Calculated properties

Q: What does r2SCAN+rVV10//rev-vdW-DF2 give for CO/θ-CuAl2(101) (Al/Cu-terminated) (1.41 nm² cell) (remark: not checked against measurements; the surface itself rearranges; at best metastable in rev-vdW-DF2; a forced packing, past saturation)?
A: The mean adsorption energy per adsorbate at 17.1 per nm² (negative values mean binding) is -0.48 eV.

Task: estimate the RPBE//rev-vdW-DF2 result for a CO adlayer on Al-terminated tetragonal D0₂₃ ZrAl3(110) (1.47 nm² cell) (remark: not checked against measurements).
Answer: mean adsorption energy per adsorbate at 0.7 per nm² (negative values mean binding) -0.66 eV, mean adsorption energy per adsorbate at 2.0 per nm² (negative values mean binding) -0.63 eV, mean adsorption energy per adsorbate at 4.1 per nm² (negative values mean binding) -0.49 eV, mean adsorption energy per adsorbate at 6.1 per nm² (negative values mean binding) -0.45 eV, mean adsorption energy per adsorbate at 8.2 per nm² (negative values mean binding) -0.42 eV and mean adsorption energy per adsorbate at 10.2 per nm² (negative values mean binding) -0.37 eV

Q: What does rev-vdW-DF2 give for NO overlayer on Ir(100) (1.19 nm² cell)?
A: The mean adsorption energy per adsorbate at 11.8 per nm² (negative values mean binding) is -2.39 eV and the mean adsorption energy per adsorbate at 13.4 per nm² (negative values mean binding) is -2.29 eV.

Q: What does r2SCAN+rVV10//rev-vdW-DF2 give for an adlayer of iPr-dad on Al-terminated NiAl(100) (1.49 nm² cell, iPr-dad: 1,4-diisopropyl-1,4-diazabutadiene) (remark: not checked against measurements; a forced packing, past saturation)?
A: The mean adsorption energy per adsorbate at 2.7 per nm² (negative values mean binding) is -2.82 eV.

Q: What does optB88-vdW//rev-vdW-DF2 give for MoO2 overlayer on Mo(111) (1.2 nm² cell) (remark: not checked against measurements)?
A: The mean adsorption energy per adsorbate at 8.3 per nm² (negative values mean binding) is -6.19 eV, the mean adsorption energy per adsorbate at 10.0 per nm² (negative values mean binding) is -5.98 eV, the mean adsorption energy per adsorbate at 10.8 per nm² (negative values mean binding) is -5.84 eV and the mean adsorption energy per adsorbate at 11.6 per nm² (negative values mean binding) is -5.62 eV.